Computed values

DFT (r2SCAN) gives Cs2TaVCl12 (P2/m, monoclinic) a formation energy of -1.7 eV/atom.
DFT (PBEsol) gives Ni3CuAl2 (Cmmm, orthorhombic) a formation energy of -0.4 eV/atom.
rMS-RPBEl predicts that RhSb3Se8 (R-3m) (remark: doubtful: it includes the strain energy of another functional's geometry) has a formation energy of -0.2 eV/atom.
r2SCAN+D3(BJ) predicts that ZrSSe (Cm) has a formation energy of -1.7 eV/atom.
PET-MAD-S 1.6+D3(BJ) (machine-learned potential) gives ZnCd3Sn4As6Sb2 (P1, triclinic) a formation energy of -0.2 eV/atom.
PET-OMAD-S (machine-learned potential) predicts that Nb6WRh (I4/mmm, tetragonal) has a formation energy of -0.1 eV/atom.
DFT (PBEsol) gives Ta5Ru (Cmmm, orthorhombic) a formation energy of -0.2 eV/atom.
r2SCAN+rVV10 gives BiIn3Se6 (P21/m, monoclinic) a formation energy of -0.6 eV/atom.
MS-PBEl predicts that Hf4AuS8 (F-43m, cubic) (remark: doubtful: it includes the strain energy of another functional's geometry) has a formation energy of -1.3 eV/atom.
r2SCAN+rVV10 gives anti-bixbyite magnesium nitride a formation energy of -1.0 eV/atom. When it is measured, the formation enthalpy is -461 kJ/mol (cubic).
DFT (PBEsol) gives SrCa5Zn4 (P4/mmm) a formation energy of -0.2 eV/atom.
r2SCAN+SOC gives TiTa2W2Mo4 (C2/m) (remark: doubtful: it includes the strain energy of another functional's geometry) a formation energy of -0.1 eV/atom.
rev-vdW-DF2 gives PdNb2Te4Se2 (Cm, monoclinic) (remark: doubtful: it includes the strain energy of another functional's geometry) a formation energy of -0.4 eV/atom.
PET-OMat-S (machine-learned potential) gives K2ThAu2Te4 (C2/m, monoclinic) a formation energy of -0.9 eV/atom.
DFT (r2SCAN) gives La4NiPt5Mn2Si8 (Fmm2) a formation energy of -1.0 eV/atom.
WC predicts that CsRbCaH4 (Cmcm, orthorhombic) (remark: doubtful: it includes the strain energy of another functional's geometry) has a formation energy of -0.4 eV/atom.
DFT (r2SCAN) predicts that BaAg (Pnma) has a formation energy of -0.3 eV/atom.
DFT (r2SCAN) gives Ca2WO5 (C2, monoclinic) a formation energy of -2.9 eV/atom.
DFT (r2SCAN) predicts that AgCuTeO (P4/nmm) (remark: doubtful) has a formation energy of -0.3 eV/atom.
DFT (PBEsol) predicts that PtCu4Ga (P-3m1, trigonal) has a formation energy of -0.2 eV/atom.
optB88-vdW gives V3Ir (Fm-3m, cubic) (remark: doubtful: it includes the strain energy of another functional's geometry) a formation energy of -0.4 eV/atom.
DFT (r2SCAN) gives MoSi3C4 (Pmm2, orthorhombic) a formation energy of 0.1 eV/atom.
r2SCAN+SOC predicts that Ba3Sr3Ca (P63/m) (remark: doubtful: it includes the strain energy of another functional's geometry) has a formation energy of 0.0 eV/atom.
r2SCAN+SOC gives La2Sc2Sb2P (I4/mmm, tetragonal) (remark: doubtful: it includes the strain energy of another functional's geometry) a formation energy of -1.3 eV/atom.